At the DD-RSH-CAM level, O substituting for F (7-fold site) in SrAg6F8 in R-3 (1 in 24) shows a total magnetic moment per cell of 1 Bohr magnetons and a maximum site-projected spin moment of 0.618 Bohr magnetons.
According to DFT-r2SCAN, a (100)-oriented surface of Sc<sub>2</sub>InN<sub>3</sub> (scandium indium nitride) in P4/nmm (9.6 Å thick) has an EA of 3.5 eV.
According to MS2, a sheet of SnHgSe2 in R3m (1 layer) has a calculated VBM–CBM gap of 0.4 eV.
At the EAM (force field) level, intermetallic PdNiCu<sub>4</sub> in P4/mmm (remark: doubtful: it relaxed to a cell whose proportions differ from the given one's by over 8%; without LO-TO splitting) shows a highest-frequency Γ mode without LO–TO splitting of 274 cm^-1.
At the PBE0@PBE level, the (11-20) surface of CdZn2Se3 in P3m1 (8.2 Å film) shows a calculated E<sub>g</sub>^dir of 3.278 eV.
According to HISS, the (001) surface of Ta2W in Cmcm (9.2 Å film) has an electronic density of states near the Fermi level (within about 0.2 eV) of 0.709 states/eV per atom.
At the DFT-r2SCAN level, Sr2Sn3O8 in C2/m shows a lattice constant a of 11.93 Å, a lattice constant b of 6.432 Å and a lattice parameter c of 5.405 Å.
According to DFT (LDA), Ti<sub>3</sub>Ge (titanium germanide) in Cmcm has an electronic density of states near the Fermi level (within about 0.4 eV) of 1.146 states/eV per atom.
According to r2SCAN+D3(BJ), substitutional O on the N site (ON) in N2 Si1 Ti4 in Cmcm (1 of 12 replaced) has a substitution energy of -1.4 eV.
At the HSE12 level, a (100)-oriented intermetallic Hf<sub>2</sub>Rh<sub>2</sub>Au surface in P4/mbm (11.0 Å thick) shows a work function Φ of 3.7 eV.
At the DFT-r2SCAN level, a (110)-oriented intermetallic InNiBi surface in F-43m (4.5 Å thick) shows an E<sub>surf</sub> of 0.6 J/m².
At the DFT-r2SCAN level, intermetallic MgIrLiZn in F222 shows a mean atomic volume of 14 Å^3/atom.